Calculations on an O vacancy with added NH near the interface of amorphous Al2O3 on β-Ga2O3(-201) (1.1 Å into the β-Ga2O3 from interface 1) with r²SCAN (remark: one site in one model; the passivant doesn't stay bonded at the defect; includes a wider rearrangement of the stack; the same calculation in HSE06 missed its lab check) yield an ε(+2/0) above the β-Ga₂O₃ valence band maximum of 0.66 eV. Calculations on an O vacancy near the amorphous SiO₂/β-Ga₂O₃(010) interface (site with 3 Ga nearest neighbours, 0.9 Å into β-Ga₂O₃ from interface 1) with HSE (remark: one site in one model; this method missed its lab check) yield an ε(+2/0) above the β-Ga₂O₃ valence band maximum of 2.85 eV, a transition level below conduction band of β-Ga2O3 (+2/0) of 1.35 eV, a +2/0 CTL referenced to the VBM of amorphous SiO₂ of 3.37 eV and an E_C − E_t (+2/0, a-SiO₂) of 4.10 eV.